Simulation summary

monoclinic hafnium oxide, pair made of a Sn dopant on a Hf site and a Nb dopant on a Hf site, charge 0, spin 1/2, about C1 symmetry, nucleus: Nb with 7 O at 1.98 to 2.27 Å, part of the defect and with the most spin / PBEsol on HSE06 geometries (remark: transition-metal guests' couplings missed their lab check; the orbital term is left out, and may be large) / axial ⁹³Nb hyperfine coupling b (A∥ = a + 2b): 91.4 MHz